Relaxed structures from a DFT study of the gas-phase ligand exchange Co(CH2CHCH2)(CO)3 + BCl3 → CoCl(CO)3 + BCl2CH2CHCH2

They can include metastable forms and fragments. Learned potentials proposed many of the starting structures.

An intermediate (1 B, 6 C, 3 Cl, 1 Co, 5 H and 3 O atoms, singlet), relaxed in ωB97X-D3(BJ):
19
pbc="F F F"
Co 0.829 -0.022 0.91
C 0.633 1.168 -0.83
H -0.117 1.927 -0.596
H 1.616 1.541 -1.131
C 0.252 -0.127 -1.158
H 0.997 -0.748 -1.671
C -1.167 -0.634 -1.255
H -1.475 -0.556 -2.313
H -1.182 -1.71 -1.021
C 0.519 -1.776 1.42
O 0.271 -2.836 1.728
C 1.276 1.256 2.176
O 1.501 2.052 2.949
C 2.53 -0.351 0.483
O 3.605 -0.551 0.183
Cl -2.725 1.796 -0.923
B -2.282 0.11 -0.384
Cl -1.344 0.369 1.441
Cl -3.737 -0.907 -0.009
